Simulation summary

- amorphous indium gallium zinc oxide with an atomic ratio of In:Ga:Zn = 10:1:1, O atom (bonded to 4 In; 3.00 Å from the defect) at an O vacancy holding one H (charge +1; as H on metal; the missing O was bonded to 3 In; nearest metals In at 2.1 Å, In at 2.2 Å, In at 2.3 Å, In at 3.5 Å and In at 3.8 Å): HSE06 on r2SCAN geometries (remark: such values missed their lab check; a learned potential made the glass) quadrupole coupling C_Q of ¹⁷O 2.00 MHz
- gaseous BH, name: boron monohydride: binary-encounter-Bethe (BEB) theory on Hartree-Fock orbitals with an ωB97M-V threshold (remark: not checked against measurements) total electron-impact ionization cross section at 70 eV 2.84 Å², total electron-impact ionization cross section at 100 eV 2.62 Å², total electron-impact ionization cross section at 200 eV 1.93 Å², total electron-impact ionization cross section at 500 eV 1.07 Å², total electron-impact ionization cross section at 1000 eV 0.636 Å²
- planar-constrained hexagonal h-GaN with 8.33% of the cations replaced by Sr and 8.33% by Zr, stress-free, one quasi-random Ga40Sr4Zr4N48 cell: r2SCAN+rVV10 (remark: not checked against measurements) energy relative to the wurtzite phase 383.0 meV per formula unit
- wurtzite AlN with 25% Yb on the cation sublattice, stress-free, one quasi-random Al36Yb12N48 cell: HSE06 hybrid DFT (remark: the same calculation in r2SCAN+rVV10 missed its lab check) optical permittivity perpendicular to c 4.66, optical permittivity along c 4.81
- a-In-Zn-O (cation ratio In:Zn = 1:1), Zn atom (bonded to 4 O; 3.96 Å from the defect) at an O vacancy (charge 0; the missing O was bonded to 2 In and 1 Zn; nearest metals In at 1.7 Å, Zn at 2.0 Å, In at 2.2 Å, In at 3.1 Å and Zn at 3.8 Å): LAK on r2SCAN geometries (remark: such values missed their lab check; a learned potential made the glass) quadrupole coupling C_Q of ⁶⁷Zn -14.0 MHz
- V_O near the a-SiO₂/a-InGaZnO₄ interface, 6.4 Å into the amorphous InGaZnO4 from interface 1, total charge +2, reaction: H in the O vacancy + H on a nearby anion → the vacancy + H2: r2SCAN + harmonic transition-state theory (remark: one path at one site in one model; only H's modes are counted, with one too many at the saddle; no tunnelling; not checked against measurements) kinetic isotope effect on the reverse rate, hydrogen over deuterium (at 125 °C) 1.3, kinetic isotope effect on the reverse rate, hydrogen over deuterium (at 400 °C) 1.3
- SiH₃ adsorbed on a NiSi(111) surface terminated by nickel and silicon and already carrying 1.3 cyclopentadienyl ligands per square nanometer, 1.54 nm² cell: RPBE//rev-vdW-DF2 (remark: the same calculation in rev-vdW-DF2 missed its lab check on clean surfaces; the clean surface's cell may differ in width) change in adsorption energy from the clean surface (positive if weaker) -0.03 eV
- low-density non-crystalline InGaZnO₄ (mass density 5.53 g/cm³), In atom (with a share of the trapped electrons; neighbours O at 2.07, 2.19 and 2.23 Å; nearest metal In at 2.93 Å; 2.23 Å from the defect) at an O vacancy holding one H (charge -1; as H on metal; the missing O was bonded to 3 In and 1 Ga; nearest metals Ga at 2.0 Å, In at 2.2 Å, In at 2.3 Å, In at 2.7 Å and In at 3.0 Å): r2SCAN meta-GGA (remark: such values missed their lab check, which had only other elements; a learned potential made the glass; metals trap two of the electrons, and in HSE06 such forms are almost never as stable as charge +1) quadrupole coupling C_Q of ¹¹⁵In -383 MHz, field-gradient asymmetry η 0.37